Simulation summary

Task: estimate the rev-vdW-DF2 result for 4H-NbSe2 (P-6m2) (remark: doubtful).
Answer: density of states within about 0.4 eV of the Fermi energy 0.705 states/eV per atom